BaHfS3 (space group Cmcm) / DFT (PBEsol) (remark: doubtful) / directionally averaged hole effective mass (harmonic mean) 0.438 m₀
Nb17ReN18 (space group R3m) / r2SCAN meta-GGA / electronic DOS in a window of about ±0.4 eV centered on the Fermi energy 0.156 states/eV per atom
Ta9Co2S6 (space group P-62m) / HSE06 hybrid DFT / electronic DOS in a window of about ±0.4 eV centered on the Fermi energy 0.370 states/eV per atom
Pd6Ag2B (space group Fm-3m), Vac(Ag) (q = 0), 36-atom cell / DFT (PBEsol) (remark: doubtful) / electronic DOS in a window of about ±0.4 eV centered on the Fermi energy 0.638 states/eV per atom
orthorhombic LaGaO3 (space group Pnma), Sc(La), 1 in 8 / DFT-LDA (remark: doubtful: it includes the strain energy of another functional's geometry) / substitution energy E_sub 1.1 eV
Cs2NiCl5 (space group I4mm), (100) surface, 14.4 Å film / r2SCAN meta-GGA / maximum local spin moment 0.860 Bohr magnetons
MgHgZn2Te2Se2 (space group P1) / DFT-LDA / ΔEf -0.5 eV atom⁻¹
BaIr4Si4 (space group I4/m), Sb(Si), 1 in 12 / rev-vdW-DF2 / electronic DOS in a window of about ±0.4 eV centered on the Fermi energy 0.302 states/eV per atom
Ir5Pt(100) surface (space group Cmmm), 7.7 Å film / DFT (PBEsol) / WF 5.7 eV
Ca3Zn2Ga (space group P4/mmm), (110) surface, 10.2 Å film / r2SCAN meta-GGA / WF 3.0 eV
α-AgVO3(001) surface (space group C2/c), 7.9 Å film / MACE-MPA-0 (machine-learned potential) / specific surface energy 0.4 J m-2
NbWV2S8 (space group P3m1) / PBEsol+DMFT / largest local d moment surviving at long times in the paramagnet 0.509 Bohr magnetons / maximum instantaneous local moment of a d shell 1.817 Bohr magnetons
ZrSnS4 (space group C2/c), two-dimensional structure, 1 layer / HSE06+D3 / VBM depth below vacuum 7.4 eV
Rb3CrF6 (space group Fm-3m) / vdW-DF (remark: doubtful: it includes the strain energy of another functional's geometry) / ΔEf -3.1 eV atom⁻¹
TaWN (space group P31m), S substituting for N (site 2 of 2), 1 in 9 / HSEsol / electronic DOS in a window of about ±0.4 eV centered on the Fermi energy 0.373 states/eV per atom
TeSe2 (space group R-3m), sheet, 2 layers / rSCAN / VBM depth below vacuum 5.7 eV
PdAu2Sn4 (space group C2/m) / vdW-DF3-opt2 (remark: doubtful: it includes the strain energy of another functional's geometry) / ΔEf -0.3 eV atom⁻¹
MgLaCu2Ga2 (space group C2/m), neutral La vacancy, 24-atom cell, from the pure elements / r2SCAN meta-GGA / ΔEf 3.9 eV
2Ha-TaSe2, Zr(Ta), 1 in 8 / rVV10 / electronic DOS in a window of about ±0.4 eV centered on the Fermi energy 0.635 states/eV per atom
ordered NaBr0.2I0.8 (space group I4/mmm), Te(I) (site 2 of 2), 1 in 12 / DFT (PBEsol) / substitution energy E_sub 2.8 eV
Nb4Rh5As5 (space group I-4), Sb(As) (8-fold site), 1 in 15 / HSE06 hybrid DFT / calculated largest Eg near the Fermi energy 1.442 eV / calculated energy gap between occupied and unoccupied states 1.442 eV
AlSBr (space group C2/m), Mg(Al), 1 in 12 / r2SCAN+D3(BJ) / lattice parameter along the a axis 13.93 Å / lattice constant b 3.720 Å / cell parameter along the c axis 6.756 Å / mean dopant-site bond length (CN = 4) 2.462 Å / per-atom volume change ΔV/V0 -0.057 %
Sr2Au3Bi (space group Fmmm), Vac(Au) (q = 0) (site 1 of 2), 36-atom cell, from the pure elements / PET-OMAD-S (machine-learned potential) / ΔEf 0.8 eV
TiCu6Al (space group Pmm2), Si(Al), 1 in 4 / DFT (PBEsol) / lattice parameter along the a axis 4.253 Å / lattice constant b 5.091 Å / cell parameter along the c axis 4.492 Å / mean dopant-site bond length (CN = 12) 2.559 Å / per-atom volume change ΔV/V0 -0.423 %